Simulation summary

compound, symmetry, method, result
"P63/mmc Re(10-11) on a Pnma NiSi(001) substrate, fit 2", -, r²SCAN+rVV10, work of interfacial separation 4.85 J/m2; shortest nearest-neighbor distance across the interface 2.41 angstrom; contact potential 0.546 eV
ZnGa2GeP4, P-42m, r²SCAN, in-plane strain for the best match to the Si(001) substrate without symmetry breaking 0.0 %; minimum matching area on Si(001) within 2% lattice mismatch 30 Å²; ε_misfit for the best simple lattice match to Si(001) without symmetry breaking 0.0 %; epitaxial strain on Si(001) (best simple match) 0.0 %
CdTe/MgS0.1875Te0.8125 heterostructure (substrate: CdTe(001)), -, HSE06+SOC, conduction-band edge of the second layer above that of the first layer 0.820 eV; valence-band edge of the first layer above that of the second layer 0.590 eV; calculated bandgap of the first layer 1.27 eV; calculated bandgap of the second layer 2.68 eV
Zn0.25Cd0.75Se/Cd0.625Mg0.375S0.5625Se0.4375 heterostructure (substrate: Zn0.25Cd0.75Se(001)), -, HSE06+SOC, conduction-band edge of the second layer above that of the first layer 0.351 eV; valence-band edge of the first layer above that of the second layer 0.484 eV; calculated bandgap of the first layer 1.54 eV; calculated bandgap of the second layer 2.37 eV
"P42/mnm TiO2(110) on a P213 FeSi(110) substrate, fit 2", -, r²SCAN+rVV10, shortest nearest-neighbor distance across the interface 1.63 angstrom
1L-antimonene on a TiS2 electrode, -, r²SCAN+rVV10, work per unit area to rigidly separate the interface 0.270 J/m2; interlayer distance 3.32 angstrom; WF of the contact 5.94 eV; ΔE_vac on adding the sheet -0.836 eV
"P4/mmm MnPt(101) on a Fm-3m MgO(100) substrate, fit 2", -, r²SCAN+rVV10, shortest nearest-neighbor distance across the interface 2.12 angstrom; interface dipole potential step ΔV 1.81 eV
WS2 on PdSe2, -, r²SCAN+rVV10 with HSE06 band edges, conduction-band edge of the top layer above that of the bottom layer -0.0574 eV
Im-3m Cs(100) on a Cmcm YGe3(010) substrate, -, r²SCAN+rVV10, work of interfacial separation 1.35 J/m2; shortest nearest-neighbor distance across the interface 3.47 angstrom; contact potential -2.98 eV
PtSeS on WS2, -, r²SCAN+rVV10, binding energy per unit area 16.2 meV Å⁻²; interlayer distance 3.40 angstrom; potential step due to the interface dipole 0.0705 eV
P3121 BeF2(10-10) on a F-43m BeSe(110) substrate, -, r²SCAN+rVV10 with HSE06 band edges, valence-band edge of the film above that of the substrate -5.91 eV; conduction-band edge of the film above that of the substrate 1.82 eV
P42/nmc HgI2(001) on Cmce LaOS(201), -, r²SCAN+rVV10, work of interfacial separation 0.299 J/m2; shortest nearest-neighbor distance across the interface 3.02 angstrom; interface dipole potential step ΔV 0.217 eV
Fm-3m CdF2(110) on a P21/c La2Si2O7(011) substrate, -, r²SCAN+rVV10 with HSE06 band edges, valence-band edge of the film above that of the substrate -1.98 eV; conduction-band edge of the film above that of the substrate -3.70 eV
BiGaGe6O16, "Pmmn, No. 59", r²SCAN, magnetic moment 0.00 μB per atom
ZrOsB, "I41/amd, No. 141", r²SCAN, calculated density 12.00 g cm⁻³; cohesive energy per atom 7.06 eV atom⁻¹; Fermi-level density of states 0.477 per eV per atom
I41/amd HfSiO4(100) on an I4/mmm Bi2O2Se(101) substrate, -, r²SCAN+rVV10, work of interfacial separation 0.337 J/m2; shortest nearest-neighbor distance across the interface 2.73 angstrom; interface dipole potential step ΔV 0.0363 eV